Formula  Space group  Theory  Remark  Result  expt.
PmNpO$_4$  P4/mbm  HSE06  4f levels left out  calculated smallest direct band-gap energy E$_g$,dir 2.99 eV  -
Ca$_2$AgO$_2$(AsO$_4$)  Cmc2$_1$  HSE06  -  calculated smallest direct band-gap energy E$_g$,dir 2.96 eV; calculated band gap including spin-orbit coupling 2.77 eV  -
K$_5$NaCl$_6$  C2/m  HSE06  -  calculated smallest direct band-gap energy E$_g$,dir 6.53 eV; calculated band gap including spin-orbit coupling 6.49 eV  -
CaLa$_2$O$_4$  Fd-3m  HSE06  -  calculated smallest direct band-gap energy E$_g$,dir 5.35 eV; calculated band gap including spin-orbit coupling 5.24 eV  -
CaIn$_2$Te$_4$  I422  HSE06  -  calculated smallest direct band-gap energy E$_g$,dir 1.65 eV; calculated band gap including spin-orbit coupling 1.19 eV; calculated min. direct gap (incl. SOC) 1.62 eV  -
V5O12  P21/c  HSE06  -  calculated smallest direct band-gap energy E$_g$,dir 1.99 eV  -
MgMnV$_2$O$_6$  Cm  HSE06  -  calculated smallest direct band-gap energy E$_g$,dir 2.50 eV  -
Sc$_3$BO$_6$  Cmc2$_1$  HSE06  -  calculated smallest direct band-gap energy E$_g$,dir 5.64 eV; calculated band gap including spin-orbit coupling 5.63 eV  -
Rb$_3$BaMg$_2$F$_9$  P-3m1  r²SCAN  -  calculated smallest direct band-gap energy E$_g$,dir 6.98 eV  -
AgCu$_3$Mn$_4$O$_{12}$  Im-3  HSE06  -  calculated smallest direct band-gap energy E$_g$,dir 0.73 eV  -
OsSbAs  Pmn2$_1$  r²SCAN  -  calculated smallest direct band-gap energy E$_g$,dir 1.01 eV; calculated band gap including spin-orbit coupling 0.60 eV  -
cadmium metaarsenate  P-31m  HSE06  -  calculated smallest direct band-gap energy E$_g$,dir 4.64 eV; calculated band gap including spin-orbit coupling 4.19 eV  -
Li2NpMoO6  R3  HSE06  -  calculated smallest direct band-gap energy E$_g$,dir 2.41 eV  -
CsKCaH$_4$  I4mm  HSE06  -  calculated smallest direct band-gap energy E$_g$,dir 4.22 eV; calculated band gap including spin-orbit coupling 4.20 eV  -
AcNF  C2/m  HSE06  -  calculated smallest direct band-gap energy E$_g$,dir 1.60 eV; calculated band gap including spin-orbit coupling 1.57 eV; calculated min. direct gap (incl. SOC) 1.61 eV  -
RbNa$_3$S$_2$  C2/m  HSE06  -  calculated smallest direct band-gap energy E$_g$,dir 2.89 eV; calculated band gap including spin-orbit coupling 2.89 eV  -
Ba$_4$ZrAs$_4$  P4$_2$/nmc  HSE06  -  calculated smallest direct band-gap energy E$_g$,dir 1.48 eV; calculated band gap including spin-orbit coupling 1.37 eV  -
BaAgCuSe$_2$  Cmme  r²SCAN+rVV10  -  calculated smallest direct band-gap energy E$_g$,dir 1.59 eV  -
rhombohedral tetraboron carbide  -  r²SCAN  -  calculated smallest direct band-gap energy E$_g$,dir 1.83 eV  band gap 2.09 eV (boron carbide, exact stoichiometry not stated; later revised value)
Na$_3$Pu$_2$SbTe$_6$  C2/m  HSE06  -  calculated smallest direct band-gap energy E$_g$,dir 2.00 eV  -
Ra$_3$V$_2$S$_8$  R-3m  r²SCAN+rVV10  -  calculated smallest direct band-gap energy E$_g$,dir 1.74 eV; calculated band gap including spin-orbit coupling 1.58 eV  -
Na3CoGa3O8  R-3m  HSE06  -  calculated smallest direct band-gap energy E$_g$,dir 3.12 eV  -
La$_2$(C$_3$H$_2$O$_6$)$_3$·6H$_2$O  R32  HSE06  -  calculated smallest direct band-gap energy E$_g$,dir 5.85 eV; calculated band gap including spin-orbit coupling 5.85 eV  -
BaAlPaO5  C2/c  HSE06  -  calculated smallest direct band-gap energy E$_g$,dir 5.34 eV; calculated band gap including spin-orbit coupling 5.05 eV; calculated min. direct gap (incl. SOC) 5.07 eV  -
CsAlPH  P63mc  HSE06  -  calculated smallest direct band-gap energy E$_g$,dir 2.93 eV; calculated band gap including spin-orbit coupling 2.54 eV  -
Rb$_3$Na$_3$CdBr$_8$  R-3m  HSE06  -  calculated smallest direct band-gap energy E$_g$,dir 4.58 eV; calculated band gap including spin-orbit coupling 4.49 eV  -
lanthanum sulfochloride  P2$_1$/c  HSE06  -  calculated smallest direct band-gap energy E$_g$,dir 4.02 eV; calculated band gap including spin-orbit coupling 3.93 eV  -
SrCaMn$_2$O$_6$  Pmc2$_1$  HSE06  -  calculated smallest direct band-gap energy E$_g$,dir 2.31 eV  -
GaAl$_3$As$_4$  P-43m  GW (G0W0 from r²SCAN)  -  calculated smallest direct band-gap energy E$_g$,dir 2.37 eV; Z factor at the valence band edge 0.78; quasiparticle weight at the conduction band minimum 0.79; calculated band gap including spin-orbit coupling 2.08 eV; calculated min. direct gap (incl. SOC) 2.27 eV  Ga0.25Al0.75As (alloy, F-43m): smallest direct gap 2.42 eV (300 K, Schottky barrier photoresponse), band gap 2.0 eV (300 K, indirect, Schottky barrier photoresponse)
magnesium metaphosphate  C2/c  HSE06  -  calculated smallest direct band-gap energy E$_g$,dir 7.89 eV; calculated band gap including spin-orbit coupling 7.89 eV  -
C2H5AgN2O5  P21/c  HSE06  -  calculated smallest direct band-gap energy E$_g$,dir 4.52 eV; calculated band gap including spin-orbit coupling 4.11 eV  -
Rb$_2$BeHfSe$_4$  Fddd  HSE06  -  calculated smallest direct band-gap energy E$_g$,dir 3.31 eV; calculated band gap including spin-orbit coupling 3.29 eV; calculated min. direct gap (incl. SOC) 3.29 eV  -